Computed values

formula & symmetry & experiment & theory & density [g/cm³] & energy above competing phases [meV/atom] & cohesive energy [eV/atom] \\
\hline
Bi2SnTe4 & R-3m & density 7.49 g/cm³ (trigonal, calculated from lattice parameters) & r²SCAN+rVV10 & 7.30 & -4 & 2.91 \\